Simulation summary

a perovskite SrZrO₃/BaZrO₃ (110) superlattice (1/1 stacking of cation planes, stress-free, space group P42/nmc, pseudocubic axes a ≤ b, single domain, 0 K, fixed strain) was studied in PBEsol (remark: not checked against measurements; functionals disagree on whether it's polar; its symmetry isn't settled), where its lower bound on the mean static permittivity equals 130, its static permittivity normal to the layers equals 48.4, its static permittivity along a equals 48.4, its static permittivity along b equals 48.4 and its lower bound on the static permittivity along c equals 300.